DFT results

[DFT (PBEsol)] Bi2O2Se (space group I4/mmm), N substituting for O, 1 in 10: net spin moment of the cell = 1 μB, largest spin moment on one atom = 0.130 μB